Computed values

| formula | symmetry | system | functional | remark | result |
|---|---|---|---|---|---|
| K2SnSeTe | P-1 | P on the Se site, 1 in every 6 substituted | LDA | - | calculated width of the largest electronic gap close to E_F 0.816 eV; calculated E_LUMO − E_HOMO 0.000 eV |
| tetragonal silicon disulfide | I-42d | Sn on the Si site, 1 in every 16 substituted | DSH | - | calculated width of the largest electronic gap close to E_F 4.752 eV; calculated E_LUMO − E_HOMO 4.752 eV |
| Hf5AlSn2 | C2/c | Ta on the Hf site (15-fold site), 1 in every 20 substituted | OFR2 | - | density of states N(E) averaged over approximately E_F ± 0.4 eV 0.784 states/eV per atom |
| CaO2 | C2/c | Na substituting for Ca, 1 in 18 | LDA | - | cell spin magnetic moment 0.902 Bohr magnetons; maximum local spin moment 0.103 Bohr magnetons |
| HfCoAl | P31m | neutral antisite Hf on the Al sublattice, 27-atom supercell | r2SCAN+rVV10 | - | density of states N(E) averaged over approximately E_F ± 0.4 eV 0.618 states/eV per atom |
| B3Si | Imma | Cr substituting for B (site 2 of 4), 1 in 24 | GAM | doubtful: it includes the strain energy of another functional's geometry | energy of substitution 4.27 eV |
| TeAsCl | P63mc | two-dimensional crystal, 1-layer-thick film | HSE06+D3(BJ) | - | calculated bandgap 2.35 eV |
| Sc15WSi32 | P1 | - | PBEsol | - | density of states N(E) averaged over approximately E_F ± 0.4 eV 0.358 states/eV per atom |
| PtPd6Cu | P4/mmm | neutral Cu vacancy, 32-atom cell | HSE06 | - | density of states N(E) averaged over approximately E_F ± 0.4 eV 1.064 states/eV per atom |
| KBiS2 | P-3m1 | (11-20) surface, 8.1 Å film | HSE06 | - | CBM depth below vacuum 2.30 eV |
| YCoAl5 | P4/mmm | - | rVV10 | - | density of states N(E) averaged over approximately E_F ± 0.4 eV 0.311 states/eV per atom |
| ZrS2 | Fd-3m | (001) surface, 5.1 Å film | HISS | - | CBM depth below vacuum 4.33 eV |
| Sc2ZnGa | P4/mmm | Al substituting for Ga, 1 in 8 | PET-OMat-S (machine-learned potential) | - | energy of substitution 0.35 eV |
| In4PAs2Sb | P-42m | neutral antisite As on the Sb sublattice, 32-atom supercell | r²SCAN | - | average outward relaxation of the first-neighbor shell around the defect -0.128 Å; maximum displacement of a host atom from its unrelaxed position 0.128 Å |
| NbCu2 | P6/mmm | - | LDA | doubtful | density of states N(E) averaged over approximately E_F ± 0.4 eV 0.330 states/eV per atom |
| cadmium bromide (CdBr2) | P63mc | two-dimensional crystal, 1-layer-thick film | rVV10 | - | CBM depth below vacuum 4.31 eV |